{"formula": "Σ33 (714)[11-2] symmetric tilt grain boundary in fcc Ir", "xc": "r2SCAN + Landauer transport", "remark": "this method missed its lab check", "specific resistance [fΩ m²]": 0.543, "mean electron reflection probability [%]": 52.6, "Landauer conductance per area [×10¹⁵ S/m²]": 0.9681}
{"formula": "diffusion of the O self-interstitial in bulk rock-salt MgO", "case": "charge -2", "xc": "hybrid DFT (HSE06)", "remark": "not checked against measurements; no finite-size charge correction", "migration barrier [eV]": 0.33}